Calculated properties

r²SCAN predicts that SnO2 (P42/mnm) with V on 4.17% of the Sn sites (1.1×10²¹ cm⁻³) (periodic array of neutral dopants, at the undoped r2SCAN lattice, no spin-orbit coupling) (remark: not checked against measurements) has a mean energy of the third-lowest majority-spin V d level in the conduction band (above the valence band edge) of 4.87 eV, a bottom of the third-lowest majority-spin V d level in the conduction band (above the valence band edge) of 4.49 eV, a top of the third-lowest majority-spin V d level in the conduction band (above the valence band edge) of 5.31 eV, a filling of the third-lowest majority-spin V d level in the conduction band of 0.0 % and a share on V of the third-lowest majority-spin V d level in the conduction band of 47 %.